DFT results

We ran rev-vdW-DF2 on C2H5 adsorbed at Ru(0001) with 3.1 nm⁻² of pre-adsorbed Me-amd (1.59 nm² cell, Me-amd: N,N'-dimethylacetamidinate) and found that its net atoms-in-molecules (AIM) charge of the adsorbate is -0.31 e, its adsorption-induced work function change is 0.08 eV and its ω_max of the adsorbate (harmonic) is 3014 1/cm.

We ran GGA-PBEsol on the band of the O-H stretch of weakly hydrogen-bonded OH bonded to two Al (one mode per cell) at the reacting site after the step O-MoCl4* + H2O → O-MoCl3(OH)* + HCl (earlier: MoCl5 binds at O-H and loses Cl as HCl) on hydroxylated α-Al2O3(0001) surface with 15.3 bridging OH groups per nm² (1.4 nm² cell) (remark: the product may have lower forms) and found that its average length of the stretching bonds is 0.972 Å.